Computed values

| crystal | system | method | remark | Fermi-contact term A<sub>iso</sub> for Ge-73, atom of highest spin density, q = -1 [MHz] |
|---|---|---|---|---|
| Ge monovacancy near the interface between HfO<sub>2</sub> and Ge(001) | 1.8 Å into the Ge from interface 1, the upper (001) face of Ge against HfO2, at a site bonded to 4 Ge | HSE06 | one site in one model; this method missed its lab check | -293.2 |